Calculated properties

4H-SiC (space group P63mc), Zn on Si's site, 4H polytype, charge 0, spin 1, on the hexagonal site of Si, about Cs symmetry, nucleus: C with 3 Si at 1.84 to 1.87 Å and 1 Zn at 2.08 Å, 3.36 Å from the atom with the most spin, mean of 2 alike
functional: HSE
principal ¹³C hyperfine coupling constant of smallest magnitude: 0.82 MHz
intermediate-magnitude principal value of the ¹³C hyperfine tensor: 3.63 MHz
A(¹³C) principal value (largest in magnitude): 54.4 MHz
core spin-polarisation contribution to the ¹³C Fermi contact term: -21.5 MHz